According to PBEsol+DMFT, PdCoMnV (space group No. 47) (same cell size and shape as VMnCoNi) has a largest screened d-shell local moment in the paramagnetic phase of 1.171 μ_B, a highest instantaneous on-site magnetic moment of the d electrons of 2.269 μ_B and an effective mass enhancement of 2.178.
At the PBEsol+DMFT level, Ni3Si (space group No. 225) shows a largest screened d-shell local moment in the paramagnetic phase of 0.100 μ_B, a highest instantaneous on-site magnetic moment of the d electrons of 0.996 μ_B and an effective mass enhancement of 1.412.
According to PBEsol+DMFT, SrMnP (space group P4/nmm) (at 1.5 GPa) has a largest screened d-shell local moment in the paramagnetic phase of 1.559 μ_B, a highest instantaneous on-site magnetic moment of the d electrons of 2.389 μ_B and an effective mass enhancement of 3.065.
According to PBEsol+DMFT, Mo2Y5O12 (space group No. 12) (+3% uniaxial deformation along [100], cell otherwise fixed) has a largest screened d-shell local moment in the paramagnetic phase of 0.345 μ_B and a highest instantaneous on-site magnetic moment of the d electrons of 1.573 μ_B.
At the PBEsol+DMFT level, VS2 (space group No. 136) shows a largest screened d-shell local moment in the paramagnetic phase of 0.459 μ_B, a highest instantaneous on-site magnetic moment of the d electrons of 1.855 μ_B and an effective mass enhancement of 1.406.
According to PBEsol+DMFT, Ti3Cr2C2N3 (space group R3m) has a largest screened d-shell local moment in the paramagnetic phase of 2.409 μ_B and a highest instantaneous on-site magnetic moment of the d electrons of 2.767 μ_B.
According to PBEsol+DMFT, ZnAuNi2 (space group No. 139) has a largest screened d-shell local moment in the paramagnetic phase of 0.179 μ_B, a highest instantaneous on-site magnetic moment of the d electrons of 0.966 μ_B and an effective mass enhancement of 1.813.
At the PBEsol+DMFT level, ZnMn (space group No. 123) shows a largest screened d-shell local moment in the paramagnetic phase of 2.887 μ_B and a highest instantaneous on-site magnetic moment of the d electrons of 3.176 μ_B.
According to PBEsol+DMFT, AlFe3Mo2 (space group No. 123) has a largest screened d-shell local moment in the paramagnetic phase of 1.666 μ_B and a highest instantaneous on-site magnetic moment of the d electrons of 2.223 μ_B.
At the PBEsol+DMFT level, FeNi3 (space group No. 47) shows a largest screened d-shell local moment in the paramagnetic phase of 2.410 μ_B and a highest instantaneous on-site magnetic moment of the d electrons of 2.686 μ_B.
At the PBEsol+DMFT level, Al2RhFe (space group No. 123) (same cell size and shape as FeCoAl2) shows a largest screened d-shell local moment in the paramagnetic phase of 0.321 μ_B, a highest instantaneous on-site magnetic moment of the d electrons of 1.585 μ_B and an effective mass enhancement of 1.409.
At the PBEsol+DMFT level, Pt7Fe2 (space group No. 162) (+1% strain applied along the [0001] axis) shows a largest screened d-shell local moment in the paramagnetic phase of 2.826 μ_B and a highest instantaneous on-site magnetic moment of the d electrons of 2.978 μ_B.
According to PBEsol+DMFT, Sn2NiPd2Au (space group No. 156) has a largest screened d-shell local moment in the paramagnetic phase of 0.052 μ_B, a highest instantaneous on-site magnetic moment of the d electrons of 0.947 μ_B and an effective mass enhancement of 1.155.
According to PBEsol+DMFT, Ni3YB2 (space group No. 191) has a largest screened d-shell local moment in the paramagnetic phase of 0.075 μ_B, a highest instantaneous on-site magnetic moment of the d electrons of 1.057 μ_B and an effective mass enhancement of 1.189.
According to PBEsol+DMFT, V3Nb2N5 (space group No. 187) has a largest screened d-shell local moment in the paramagnetic phase of 0.031 μ_B, a highest instantaneous on-site magnetic moment of the d electrons of 1.672 μ_B and an effective mass enhancement of 1.171.
At the PBEsol+DMFT level, Co4PtNi4 (space group I4/mmm) shows a largest screened d-shell local moment in the paramagnetic phase of 1.080 μ_B, a highest instantaneous on-site magnetic moment of the d electrons of 1.705 μ_B and an effective mass enhancement of 2.503.
At the PBEsol+DMFT level, TiCa3N3 (space group No. 63) shows a largest screened d-shell local moment in the paramagnetic phase of 0.235 μ_B, a highest instantaneous on-site magnetic moment of the d electrons of 1.461 μ_B and an effective mass enhancement of 1.360.
At the PBEsol+DMFT level, CoMoTi (space group No. 156) (same cell size and shape as WMoCo) shows a largest screened d-shell local moment in the paramagnetic phase of 0.489 μ_B, a highest instantaneous on-site magnetic moment of the d electrons of 1.773 μ_B and an effective mass enhancement of 1.519.
At the PBEsol+DMFT level, MgCoIrSn (space group F-43m) (+3% biaxial strain in the (110) plane) shows a largest screened d-shell local moment in the paramagnetic phase of 0.513 μ_B, a highest instantaneous on-site magnetic moment of the d electrons of 1.430 μ_B and an effective mass enhancement of 1.953.
At the PBEsol+DMFT level, CrCo2PdN (space group P4/mmm) (+0.8% uniaxial strain along [001]) shows a largest screened d-shell local moment in the paramagnetic phase of 3.177 μ_B and a highest instantaneous on-site magnetic moment of the d electrons of 3.499 μ_B.
According to PBEsol+DMFT, Fe2ZnSi (space group P4/mmm) (+4.5% uniaxial strain along [001]) has a largest screened d-shell local moment in the paramagnetic phase of 0.568 μ_B, a highest instantaneous on-site magnetic moment of the d electrons of 1.725 μ_B and an effective mass enhancement of 1.697.
According to PBEsol+DMFT, CuVO2 (space group No. 194) has a largest screened d-shell local moment in the paramagnetic phase of 0.736 μ_B, a highest instantaneous on-site magnetic moment of the d electrons of 1.808 μ_B and an effective mass enhancement of 1.969.
According to PBEsol+DMFT, Fe8Pd2CoMn (space group No. 107) has a largest screened d-shell local moment in the paramagnetic phase of 3.692 μ_B and a highest instantaneous on-site magnetic moment of the d electrons of 3.826 μ_B.
At the PBEsol+DMFT level, Pb2RuCaO6 (space group No. 148) (+4.5% uniaxial deformation along [1-100], cell otherwise fixed) shows a largest screened d-shell local moment in the paramagnetic phase of 1.335 μ_B and a highest instantaneous on-site magnetic moment of the d electrons of 2.076 μ_B.